DFT results

amorphous InGaZnO4, O atom (neighbours Ga at 1.89 Å (which has 4 O), Zn at 2.04 Å (4 O), In at 2.19 Å (5 O), In at 2.36 Å (6 O)), pristine structure from quench run 1; r2SCAN meta-GGA (remark: not checked against measurements; a learned potential made the glass); initial-state O 1s binding energy relative to the average for oxygen in the defect-free film 0.37 eV